Calculations on an Al dopant on a Zr site adjacent to a Ti dopant on a Hf site in ordered Hf₀.₅Zr₀.₅O₂ (Pc, no. 7) (polar orthorhombic phase, Hf and Zr in alternate (001) planes, charge 0, spin 1/2, about C1 symmetry, nucleus: Al with 6 O at 1.92 to 1.98 Å, part of the defect, 1.97 Å from the atom with the most spin) with r²SCAN on HSE06 geometries (remark: a lower, rearranged state exists) yield a ²⁷Al quadrupolar coupling constant of 3.10 MHz and a spin density integrated over the atom's Voronoi cell of -0.009 electrons.

Calculations on a B dopant on an Al site adjacent to a Mg dopant on an Al site in 2H-AlN (charge 0, spin 1/2, about Cs symmetry, nucleus: Al with 4 N at 1.84 to 1.89 Å, 1.89 Å from the atom with the most spin, mean of 2 alike) with PBEsol on HSE06 geometries yield a ²⁷Al quadrupolar coupling constant of 4.43 MHz and a spin density integrated over the atom's Voronoi cell of 0.001 electrons.

With PBEsol on HSE06 geometries, we obtain for a Tc dopant on an Al site in α-Al₂O₃ (R3̄c, no. 167) (charge 0, spin 1, about C1 symmetry, nucleus: Al with 6 O at 1.85 to 1.98 Å, 3.51 Å from the atom with the most spin) a ²⁷Al quadrupolar coupling constant of 1.75 MHz and a spin density integrated over the atom's Voronoi cell of 0.005 electrons.

With HSE06, we obtain for an Al dopant on an Y site adjacent to an O vacancy in bixbyite O₃Y₂ (charge -1, spin 1/2, on the Y site with 6 O at a mean 2.28 Å, about C1 symmetry, nucleus: Al with 2 O at 1.80 to 1.81 Å, part of the defect, 3.31 Å from the atom with the most spin) a ²⁷Al quadrupolar coupling constant of 20.7 MHz, an asymmetry parameter η of 0.43, a spin density integrated over the atom's Voronoi cell of 0.108 electrons, a s-orbital spin population in the atom's PAW sphere of -0.012 electrons, an integrated p spin density inside the atomic PAW sphere of 0.015 electrons and an integrated d spin density inside the atomic PAW sphere of 0.007 electrons.